## Ba2N8Si5 [Pmn21], V_{N} center, site 2a at 0 0.8 0.84, in the growth that favours it most
r²SCAN with HSE06 band edges results
formation energy ΔEf with the Fermi level at the center of the bandgap: 1.65 eV

## Hg0.633Ti0.367Se [P1], random solid solution
hybrid DFT (HSE06) results
remark: The cell didn't keep the structure that is given, since its atoms moved up to 3.6 Å from their sites and it was strained by 6%, so its values are those of a distorted form
theoretical energy band gap: 0.72 eV

## L12 Rh3Ta, (110)-oriented surface, terminated by 2 Rh, with TaRh beneath
DFT (r2SCAN) results
workfunction: 4.21 eV

## Cd2P2O7 [P-1], (010) surface, ending in half a plane of O over O, from the bulk band edges
DFT (r2SCAN) results
EA: 4.41 eV

## ordered Mg0.25Cd0.75Se [P-43m], (110)-oriented surface, MgCdSe2-terminated, with Cd2Se2 beneath, from the bulk band edges
hybrid DFT (HSE06) results
EA: 4.38 eV

## B2Cr2Ir [Pnnm], (100)-oriented surface, Cr-terminated, with IrB2 beneath
DFT (r2SCAN) results
workfunction: 4.82 eV

## BaO8V2Zr [P-3m1], (0001)-oriented surface, terminated by a half-occupied layer of Ba, with O beneath
DFT (r2SCAN) results
vertical relaxation of surface barium (negative towards the centre of the slab): -0.29 Å

## TaNb3Ru4 [P4/mmm], (100) surface, ending in half a plane of Ru over TaNb3
DFT (r2SCAN) results
vertical relaxation of surface ruthenium (negative towards the centre of the slab): -0.25 Å

## InZr4N3 [P63/mmc], (0001) surface, ending in In over Zr
DFT (r2SCAN) results
workfunction: 3.97 eV

## BiSbTe [Pnma], (101)-oriented surface, BiTe-terminated, with Te beneath
r²SCAN+rVV10 results
surface energy γ: 0.37 J m⁻²

## calcite-type aluminium orthoborate, (10-14)-oriented surface, O-terminated, with AlBO beneath, from the bulk band edges
hybrid DFT (HSE06) results
ionisation energy: 9.20 eV

## chernovite (yttrium orthoarsenate), (100)-oriented surface, O-terminated, with YAsO2 beneath
DFT (r2SCAN) results
occupied surface-state energy referenced to the valence band top: 0.41 eV
average surface stress (fxx + fyy)/2 (positive in tension): 1.5 N/m